Calculated properties

LAK on r2SCAN geometries run on amorphous InGaZnO4 with a low mass density of 4.75 g cm⁻³, Zn atom (bonded to 4 O; 2.66 Å from the defect) at interstitial H (charge -1; as H on metal; nearest metals Zn at 1.6 Å, In at 2.5 Å, Zn at 2.7 Å, Zn at 3.0 Å and In at 3.1 Å) (remark: such values missed their lab check; a learned potential made the glass; usually not the lowest form at this charge; includes a lasting rearrangement of the glass) finished: ⁶⁷Zn C_Q = -19.5 MHz
transition-state theory on r2SCAN+rVV10 run on α-cristobalite SiO2(101) at a hydroxyl coverage of 4.9 nm⁻² (one OH per silanol Si), reaction O-H* + SiH2(NHtBu)2 → O-SiH(NHtBu)2* + H2 (first ligand exchange), 1.63 nm² cell (remark: this method missed its lab check on barriers) finished: log10 of the first-order rate constant in s⁻¹ for barrier crossing from the adsorbed state at 100 °C = -6.6, log10 of the first-order rate constant in s⁻¹ for barrier crossing from the adsorbed state at 200 °C = -2.5, log10 of the first-order rate constant in s⁻¹ for barrier crossing from the adsorbed state at 300 °C = 0.1, log10 of the first-order rate constant in s⁻¹ for barrier crossing from the adsorbed state at 400 °C = 2.0
r2SCAN+rVV10 run on H2S adsorbed on fluorinated wurtzite ZnO(0001), with 5.6 bridging F per nm², coverage 0.92 per nm², reacted: split into SH (on Zn) and H (on F), 1 S-H bond opened (remark: not checked against measurements; the slab has an unscreened polarization field; other products may be lower) finished: E_ads for reactive adsorption from the gas phase (negative if exothermic) = -1.06 eV
PBEsol on r2SCAN geometries run on amorphous HfO2 with 6.7 OH per nm², then modified (OH replaced by Cl: 0.8 per nm²), recoil ejection of Cl from the surface, kick along the outward normal to the Cl atom, which has 1 Cl-Hf bond to the surface and is outermost, 1.19 nm² cell at 0 K (remark: not checked against measurements; a learned potential made the glass) finished: unrelaxed removal energy of neutral Cl (all atoms fixed) = 5.89 eV
RPBE//rev-vdW-DF2 run on surface reaction cyclo[C(CH3)(O)CHCHCHCHCH](a) → CH3C(O)CHCHCHCHCH(a) on the Mo(110) facet (remark: not checked against measurements) finished: energy of reaction with all species adsorbed separately = -0.41 eV
optB88-vdW//rev-vdW-DF2 run on SiH2Cl2 adsorbed on the Co/Si-terminated (100) surface of CoSi precovered with Co at 20.5 nm⁻², 1.17 nm² cell (remark: the same calculation in rev-vdW-DF2 missed its lab check on clean surfaces; it may split as it lands) finished: E_ads (negative if bound) = -0.72 eV
ωB97M-V//r2SCAN+rVV10 run on amorphous Si3N4 with 4.3 NH2 and 4.3 NH per nm², reaction [C2H3O2]* + HfCp(OMe)3 → OMe* + [C2H3O2]Hf(C5H5)(OMe)2 (HfCp(OMe)3 = (cyclopentadienyl)trimethoxohafnium) at a full inhibitor layer of acetic acid (bound by AcOH + NH2* → C2H3O2* + NH3; 4.3 per nm²), 1.16 nm² cell (remark: not checked against measurements; a higher saddle may lie on the way; from a constrained structure, not a true saddle; its edge-sharing tetrahedra may be unusually reactive; one patch of a glass that a learned potential made; the slab has a lower form) finished: ETS relative to the separated reactants = 0.33 eV, activation barrier relative to the adsorbed state = 1.30 eV
ωB97M-V/C-PCM//B3LYP-D4 run on the aqueous oxidation of the Si-Si bond of Si(SiH3)2(OH)-SiH3 (a cluster model of silicon) by HO2⁻, 2 further explicit waters, etchant at 1 mol/L, multistep oxidation (remark: this method missed its lab check; the change with temperature is unreliable) finished: per-bond log10 TST rate (rate in s⁻¹) for 1 M etchant at T = 80 °C = 9.6
rev-vdW-DF2 run on bare Au(111) surface, ordered monolayer of the thiol C4H10S (R-SH → RS* + ½ H2, R = butyl), 3.92 molecules per nm², 2 per cell (remark: not checked against measurements; without the metal adatoms that real thiolates bind; without the herringbone reconstruction) finished: ΔE_rxn per molecule (vs uncoated surface + gas, negative if favourable) = -0.84 eV, grafting energy per unit area from the vapour onto the ungrafted surface (negative = favourable) = -3.3 eV/nm²
HSE06 at r2SCAN's lattice run on Si, N-vacancy complex, charge 0, Cs symmetry, local vibrational mode: the highest of 2 finished: harmonic mode frequency ω (64-site supercell, Brillouin zone sampled at one point) = 683 cm-1
harmonic transition-state theory on r2SCAN+rVV10//rev-vdW-DF2 run on reaction Al(iPr-amd)(CH3)* → Al(iPr-amd)* + CH3* on Al/Ni-terminated NiAl(110), iPr-amd: N,N'-diisopropylacetamidinate (remark: the same calculation in rev-vdW-DF2 missed its lab check on barriers) finished: log10 of the forward rate constant in s⁻¹ at 200 °C = 7.2, log10 of the forward rate constant in s⁻¹ at 300 °C = 8.3, log10 of the forward rate constant in s⁻¹ at 400 °C = 9.1, log10(k_rev/s⁻¹) at 300 °C, per site at unit coverages = 9.0
RPBE//rev-vdW-DF2 run on the reaction cyclo[CCCH2CH2CCHCH2CH]* → cyclo[CCCH2CHCCHCH2CH]* + H* on Ir(111) finished: Ea from the adsorbed reactant = 0.83 eV
DFT (r2SCAN) run on C [Fd-3m, cubic], substitutional Mg, charge -2 (remark: such values missed their lab check) finished: ΔEB(C 1s) relative to the perfect crystal (initial state, mean of 4 atoms 1.8 Å from the defect centre) = -4.82 eV, ΔEB(C 1s) relative to the perfect crystal (initial state, mean of 11 atoms 2.6 Å from the defect centre) = -1.68 eV
r2SCAN+rVV10 run on Hf0.5Zr0.5O2 in the polar orthorhombic Pca2_1 structure doped with Ge at 3.12% of cation sites and containing uncompensated O vacancies at 1.56% of O sites, stress-free, one quasi-random Zr16Hf15GeO63 cell, uniform polarization reversal with the polar and spacer layers swapping roles (remark: not checked against measurements; another path to the same state is lower) finished: energy barrier for polarization reversal = 101.0 meV per formula unit
DFT (PBEsol) run on cubic rocksalt (B1) Al0.67Sc0.33N with calcium and hafnium substituting 2.08% and 2.08% of the cations, respectively, stress-free, one quasi-random Al30Sc16HfCaN48 cell (remark: not checked against measurements) finished: a-axis length = 4.242 Å
r2SCAN+rVV10 run on a 5-layer stack of MoS2 in AbA BcB CaC BcB CbC stacking, sites lettered from the bottom, anions in capitals (remark: not checked against measurements) finished: conduction band minimum at K relative to the top vacuum level = -4.438 eV, share of the CBM partial charge density in layer 1 from the bottom = 100 %, share of the CBM partial charge density in layer 2 from the bottom = 0.00 %, share of the CBM partial charge density in layer 3 from the bottom = 0.00 %, share of the CBM partial charge density in layer 4 from the bottom = 0.00 %, share of the CBM partial charge density in layer 5 from the bottom = 0.00 %
PBE0-D3(BJ)//ωB97X-D3(BJ) run on gaseous NMe2, name: dimethylaminyl radical (remark: this method's mean absolute error is over its lab check's limit) finished: adiabatic electron affinity (AEA) = 0.40 eV
LAK on r2SCAN geometries run on indium gallium oxide (amorphous, 1 In per 1 Ga), O atom (bonded to 1 In and 2 Ga; 2.91 Å from the defect) at an O vacancy holding two H (charge 0; as two H on metals; the missing O was bonded to 2 In and 1 Ga; nearest metals Ga at 1.9 Å, In at 2.1 Å, In at 2.2 Å, Ga at 3.6 Å and In at 3.7 Å) (remark: such values missed their lab check; a learned potential made the glass) finished: ¹⁷O quadrupolar coupling constant C_Q = 2.63 MHz
r2SCAN+rVV10 run on freestanding (001)-oriented tetragonal ZrO2 (P42/nmc) thin film with a thickness of 12 cation layers, indexed on a 3.6 × 3.6 × 5.2 Å cell, bare (remark: not checked against measurements) finished: average net cation charge from Bader analysis in cation layer 1 from the surface, mean of both surfaces = 2.60 e, average net cation charge from Bader analysis in cation layer 2 from the surface, mean of both surfaces = 2.67 e, average net cation charge from Bader analysis in cation layer 3 from the surface, mean of both surfaces = 2.68 e, average net cation charge from Bader analysis in cation layer 4 from the surface, mean of both surfaces = 2.68 e, average net cation charge from Bader analysis in cation layer 5 from the surface, mean of both surfaces = 2.68 e, average net cation charge from Bader analysis in cation layer 6 from the surface, mean of both surfaces = 2.68 e
r2SCAN+rVV10 run on clean Ru(0001) surface, F atom (bonded to C, and to Ru of the surface; F-C 1.48 Å, F-surface Ru 2.24 Å) of intact adsorbed hexafluorobutadiene, coverage 0.99 per nm² finished: height relative to the topmost heavy atom of the surface before adsorption = 2.1 Å
PBE0-D3(BJ)/SMD//B3LYP-D4 run on water-induced Ge–H bond scission in the GeH(GeH3)2–H cluster model of Ge in aqueous media, 2 further explicit waters, in pure water, direct path with no adduct (remark: this method missed its lab check) finished: relative Gibbs energy of the pre-reactive complex (25 °C, separated reactants as zero) = 16.6 kJ mol⁻¹, ΔGTS relative to the free reactants at 25 °C (Ge–O formed, Ge–H broken, H transferred) = 209.8 kJ mol⁻¹, Gibbs energy ΔG of the post-reactive complex relative to the reactants at infinite separation (25 °C) = 31.3 kJ mol⁻¹
optB88-vdW//rev-vdW-DF2 run on the reaction 1/2 [RhCl(CO)2]2(g) + 1/3 H2(g) → Rh(s) + 2 CO(g) + 2/3 HCl(g) + 1/3 Cl(g) (remark: this method missed its lab check, putting depositions too far uphill) finished: ΔE_rxn (electronic) = 2.36 eV, thermodynamic driving force as ΔG of reaction at 200 °C, each gas at 1 bar = 0.82 eV, thermodynamic driving force as ΔG of reaction at 300 °C, each gas at 1 bar = 0.53 eV, thermodynamic driving force as ΔG of reaction at 400 °C, each gas at 1 bar = 0.24 eV
r2SCAN-D4//ωB97X-D3(BJ) run on the gas-phase ion-pair formation e⁻ + SiH2Me → SiH2⁻ + CH3⁺ + e⁻ (remark: not checked against measurements) finished: minimum energy thermochemically required for the reaction at 0 K = 11.70 eV
ωB97M-V/SMD//B3LYP-D4 with 12 explicit outer waters run on [La(H2O)9]³⁺(aq), tricapped trigonal prismatic, singlet finished: average summed intrinsic atomic orbital charge of the outer-sphere waters = 0.69 e